Compound, Symmetry, Case, Theory, Remark, top zone-centre optical mode [cm^-1]
Ni4Sn5Ge3, "P-43m, #215", "ε_[001] = +1.6%, uniaxial", r2SCAN, without LO-TO splitting, 216
IrRh4Al5, "P4/m, #83", -, PBEsol, without LO-TO splitting, 388
Li5NBr2, Immm, -, HSE06, without LO-TO splitting, 657
Ga4N3Sb, "P3m1, #156", lattice fixed to that of Ga4N3As, PBEsol, without LO-TO splitting, 657